Within r2SCAN, a (100)-oriented surface of Al$_{8}$In (I4/mmm) (4.4 Å thick film) is found to have a WF of 4.31 eV.
Within PBEsol, a (110)-oriented surface of Sn$_{4}$CdTe$_{5}$ (I4) (13.9 Å thick film) is found to have a WF of 4.28 eV.